Within r²SCAN, InZnSbO5 in Cmc21, no. 36 is found to have a formation energy of -1.63 eV/atom.
Within r²SCAN, Gd$_{15}$CuO$_{24}$ (gadolinium copper oxide) in R$\bar{3}$ is found to have a formation energy of -3.49 eV/atom.
Within r²SCAN, La$_4$Pt$_6$O$_{19}$ (lanthanum platinum oxide) in I23 is found to have a formation energy of -1.78 eV/atom.
Within r²SCAN, Zr$_4$C$_3$S in P6$_3$/mmc is found to have a formation energy of -1.27 eV/atom.
Within r²SCAN, LiAgGa$_2$O$_4$ (lithium silver gallium oxide) in Pc is found to have a formation energy of -1.75 eV/atom.
BaAl2SiO6 in R32 was studied in r²SCAN, where its formation energy equals -3.25 eV/atom.
K$_2$BaOTe in Imma was studied in HSE06+D3, where its formation energy equals -1.75 eV/atom.
Within r²SCAN+rVV10, K$_8$Mg$_7$InOF$_{23}$ in P4mm is found to have a formation energy of -3.49 eV/atom.
Within r²SCAN, PbScAlS$_4$ (lead scandium aluminum sulfide) in C2/m is found to have a formation energy of -1.41 eV/atom.
Within r²SCAN, Na$_3$Mg$_2$NbO$_6$ (sodium magnesium niobium oxide) in C2/m is found to have a formation energy of -2.62 eV/atom.
Ta$_5$S$_2$ (tantalum sulfide) in I4/mmm was studied in r²SCAN, where its formation energy equals -0.59 eV/atom.
Zr$_4$BN in P4$_1$22 was studied in r²SCAN, where its formation energy equals -0.91 eV/atom.